Crystal, Method, Remark, Result
"crystalline WC in contact with a-Al₂O₃, with 2 O/nm² at the interface", r²SCAN, a learned potential made the glass, work function Φ of the detached electrode 5.187 eV; unrelaxed interfacial separation energy per unit area 1.950 J/m²
RuY in contact with a-HfSiO₄, r²SCAN, a learned potential made the glass, work function Φ of the detached electrode 2.772 eV; unrelaxed interfacial separation energy per unit area 2.206 J/m²
BiOs in contact with a-HfO₂, r²SCAN, a learned potential made the glass, work function Φ of the detached electrode 3.885 eV; unrelaxed interfacial separation energy per unit area 0.152 J/m²
crystalline CdW on amorphous ZrO2, r²SCAN, a learned potential made the glass, work function Φ of the detached electrode 3.974 eV; unrelaxed interfacial separation energy per unit area 1.958 J/m²
"largely disordered CdLu in contact with a-ZrO₂, with 2 O/nm² at the interface", r²SCAN, a learned potential made the glass, work function Φ of the detached electrode 3.250 eV; unrelaxed interfacial separation energy per unit area 4.804 J/m²
largely disordered Sc3Os on amorphous ZrO2 with 4.5 O/nm² between them, r²SCAN, a learned potential made the glass, work function Φ of the detached electrode 3.318 eV
Co₃Os in contact with a-ZrO₂, r²SCAN, a learned potential made the glass, work function Φ of the detached electrode 4.393 eV; unrelaxed interfacial separation energy per unit area 2.128 J/m²
Ni₃La in contact with a-ZrO₂, r²SCAN, a learned potential made the glass, work function Φ of the detached electrode 2.793 eV; unrelaxed interfacial separation energy per unit area 2.428 J/m²
CoHf in contact with a-HfO₂, r²SCAN, a learned potential made the glass, work function Φ of the detached electrode 3.597 eV; unrelaxed interfacial separation energy per unit area 3.546 J/m²
Ca3Ru on amorphous ZrO2, r²SCAN, a learned potential made the glass, work function Φ of the detached electrode 2.794 eV
crystalline NbVC2 on amorphous Al2O3 with 2 O/nm² between them, r²SCAN, a learned potential made the glass, work function Φ of the detached electrode 5.138 eV; unrelaxed interfacial separation energy per unit area 1.781 J/m²
"crystalline Hf₃YN₄ in contact with a-HfSiO₄, with 7 O/nm² at the interface", r²SCAN, a learned potential made the glass, work function Φ of the detached electrode 3.839 eV
"crystalline V₃Al in contact with a-HfO₂, with 7 O/nm² at the interface", r²SCAN, a learned potential made the glass, work function Φ of the detached electrode 4.981 eV; unrelaxed interfacial separation energy per unit area 2.685 J/m²
crystalline NbZr on amorphous ZrO2, r²SCAN, a learned potential made the glass, work function Φ of the detached electrode 3.353 eV; unrelaxed interfacial separation energy per unit area 3.640 J/m²
Zr₃Hf in contact with a-HfSiO₄, r²SCAN, a learned potential made the glass, work function Φ of the detached electrode 3.336 eV; unrelaxed interfacial separation energy per unit area 3.041 J/m²
"crystalline Mo₃WN₄ in contact with a-HfO₂, with 7 O/nm² at the interface", r²SCAN, a learned potential made the glass, work function Φ of the detached electrode 6.296 eV
"crystalline Ni₃Ti in contact with a-HfSiO₄, with 2 O/nm² at the interface", r²SCAN, a learned potential made the glass, work function Φ of the detached electrode 4.386 eV; unrelaxed interfacial separation energy per unit area 2.355 J/m²
crystalline MoWC₂ in contact with a-Al₂O₃, r²SCAN, a learned potential made the glass, work function Φ of the detached electrode 4.219 eV; unrelaxed interfacial separation energy per unit area 1.007 J/m²
Ti₃Al in contact with a-HfO₂, r²SCAN, a learned potential made the glass, work function Φ of the detached electrode 3.554 eV; unrelaxed interfacial separation energy per unit area 3.651 J/m²
"crystalline TaAlN₂ in contact with a-Al₂O₃, with 2 O/nm² at the interface", r²SCAN, a learned potential made the glass, work function Φ of the detached electrode 4.588 eV; unrelaxed interfacial separation energy per unit area 3.228 J/m²
AgFe in contact with a-HfO₂, r²SCAN, a learned potential made the glass, work function Φ of the detached electrode 4.090 eV; unrelaxed interfacial separation energy per unit area 0.516 J/m²
crystalline Hf3Lu on amorphous ZrO2 with 2 O/nm² between them, r²SCAN, a learned potential made the glass, work function Φ of the detached electrode 3.661 eV; unrelaxed interfacial separation energy per unit area 4.897 J/m²
AlRh on amorphous HfO2, r²SCAN, a learned potential made the glass, work function Φ of the detached electrode 4.268 eV; unrelaxed interfacial separation energy per unit area 1.949 J/m²
crystalline MoPt on amorphous Al2O3 with 2 O/nm² between them, r²SCAN, a learned potential made the glass, work function Φ of the detached electrode 5.103 eV; unrelaxed interfacial separation energy per unit area 2.122 J/m²